DFT results

We ran r2SCAN-D4//ωB97X-D3(BJ) on the reactant complex of the gas-phase reaction HfCpCl3 + Si(OH)(OSiH3)3 → Hf(OH)Cl3 + Si(OSiH3)3(cyclo[CHCHCHCHCH]) (singlet; second reactant: a molecular model of a lone silanol; surface modeled: silica) (remark: not checked against measurements) and found that its relative enthalpy at 298 K (vs. separated reactants) is -53.5 kJ mol⁻¹.
When the product complex for the gas-phase ligand-exchange reaction TaHI4 + AlH3 → TaH2I3 + AlH2I (singlet spin state) is calculated with r2SCAN-D4//ωB97X-D3(BJ) (remark: not checked against measurements), the relative enthalpy at 298 K (vs. separated reactants) is -131.5 kJ mol⁻¹.
We ran ωB97M-V//ωB97X-D3(BJ) on the pre-reactive complex for the protonolysis reaction Nb(NH2)F4 + NH3 → Nb(NH2)2F3 + HF in the gas phase (singlet spin state) (remark: not checked against measurements) and found that its relative enthalpy at 298 K (vs. separated reactants) is -87.4 kJ mol⁻¹.
When the product complex for the gas-phase ligand-exchange reaction MoH(O)2Cl + AlH3 → MoH2(O)2 + AlH2Cl (singlet spin state) is calculated with PBE0-D3(BJ)//ωB97X-D3(BJ) (remark: not checked against measurements), the relative enthalpy at 298 K (vs. separated reactants) is -177.7 kJ mol⁻¹.
We ran r2SCAN-D4//ωB97X-D3(BJ) on the gas-phase pre-insertion complex of NiCl2 and SiF2 leading to Ni(SiClF2)Cl (triplet spin state) (remark: not checked against measurements) and found that its relative enthalpy at 298 K (vs. separated reactants) is -62.7 kJ mol⁻¹.
When the reactant complex of the gas-phase abstraction Ir(acac)3 + CH3 → Ir(CH3C(O)CHC(CH2)O)(acac)2 + CH4 (doublet; acac: acetylacetonate) is calculated with r2SCAN-D4//ωB97X-D3(BJ) (remark: not checked against measurements), the relative enthalpy at 298 K (vs. separated reactants) is -7.1 kJ mol⁻¹.
We ran PBE0-D3(BJ)//ωB97X-D3(BJ) on an intermediate of the gas-phase ligand exchange V(N(CH3)2)4 + AlH3 → VH(N(CH3)2)3 + AlH2(N(CH3)2) (doublet intermediate bearing both the old and the new bond) (remark: not checked against measurements) and found that its relative enthalpy at 298 K (vs. separated reactants) is -142.0 kJ mol⁻¹.
We ran PBE0-D3(BJ)//ωB97X-D3(BJ) on an intermediate of the gas-phase ligand exchange Nb((CH3)3CN)(N(CH3)2)3 + AlH(CH3)2 → NbH((CH3)3CN)(N(CH3)2)2 + Al(N(CH3)2)(CH3)2 (spin singlet, original and newly formed bonds coexisting) (remark: not checked against measurements) and found that its relative enthalpy at 298 K (vs. separated reactants) is -152.9 kJ mol⁻¹.